Computed values

| compound | space group | system | method | remark | result |
|---|---|---|---|---|---|
| Fe2CoPt | Cmcm | (001) surface, 8.1 Å film | DFT-PBEsol | - | magnetization M 1.95 Bohr magnetons per atom |
| GaAl3As3Bi | R3m | neutral Al vacancy (next to 1 As and 3 Bi), 32-atom cell | DFT-HSE06 | doubtful | total spin moment m<sub>s</sub> of the cell 0.480 μ_B; largest on-site spin moment 0.133 μ_B |
| trigonal ordered W<sub>0.5</sub>Mo<sub>0.5</sub>Se<sub>1.5</sub>S<sub>0.5</sub> | P3m1, No. 156 | - | r²SCAN+D3(BJ) | - | bulk modulus B<sub>0</sub> 55 GPa |
| orthorhombic O4 Ta1 Ti1 | Cmmm, No. 65 | - | BLYP | - | calculated band-gap energy 0.00 eV |
| As2 Se3 | - | neutral Se monovacancy (site 1 of 3) in a sheet, 30 atoms per supercell | DFT-r2SCAN | doubtful | E<sub>vac</sub> − E<sub>CBM</sub> 4.36 eV |
| cubic Ba1 O6 Sr1 Te1 Zn1 | F-43m, No. 216 | - | revTPSS | - | conduction-band effective mass 0.21 m_0 |
| BaSr2Ti3O9 | P-3m1 | - | SevenNet-0 (machine-learned potential) | doubtful: the cell and its end members may not have kept one structure | mixing energy relative to BaTiO<sub>3</sub> and SrTiO<sub>3</sub> in the Pm-3m structure 4.793 meV atom⁻¹ |
| trigonal Mo1 S8 V1 W2 | P3m1, No. 156 | - | r²SCAN+rVV10 | - | average DOS within approximately ±0.4 eV of the Fermi level 0.102 states/eV per atom; spin polarization near E<sub>F</sub> -39.65 %; largest on-site spin moment 0.963 μ_B |